First-principles data

Formula	Symmetry	Functional	Average volume per atom [Å³ per atom]
Al2GaInP4	Amm2	LDA	21.2